Calculated properties

We ran r²SCAN on a Si dangling bond (backed by two Si and one Ge, a centre of the Pb family) with added NH2 near the interface of SiO2 on Si0.75Ge0.25(001) strained to Si (0.9 Å into the Si0.75Ge0.25 from interface 1) (remark: one site in one model; the site was built around H, so may be tight; a lower structure may be missing; not checked against measurements) and found that its passivation reaction energy (negative if exothermic) exchanging atoms with N2 molecules and H2 molecules at a Fermi level at mid-gap of Si0.75Ge0.25 is -2.24 eV and its passivation reaction energy (negative if exothermic) from NH3, releasing 1/2 H2, Fermi level at mid-gap of Si0.75Ge0.25 is -1.25 eV.